{"formula": "W_Ni substitutional defect at the (011) twin boundary of MnP-type NiSi", "case": "segregant areal density 1.51 nm^-2", "xc": "DFT-PBEsol", "remark": "not checked against measurements", "minimum E_seg with respect to an equivalent bulk NiSi site (negative if bound) [eV]": -0.15}